DFT results

r2SCAN+rVV10 gives a surface Hf atom (bonded to 5 O, and to C of the adsorbate; 1.0 Å below the adsorbate-free surface's top heavy atom) beside reacted CF2 (split into CF (on Hf and O) and F (on Hf)) on bare monoclinic HfO2(-111) (coverage 0.76 per nm²) (remark: other products may be lower) a shortest Hf–O bond of 2.01 Å, a max. Hf-O bond distance of 2.27 Å and a Hf–C bond length to the adsorbate of 2.30 Å.